InZrTe in P4/nmm by mBEEF -> D(E) averaged from about 0.2 eV below to about 0.2 eV above E_F 0.705 states/eV per atom
Ba3Ca3Sr2Ta4O18 in P-6 by DFT (LDA) (remark: doubtful: it includes the strain energy of another functional's geometry) -> heat of formation -3.31 eV per atom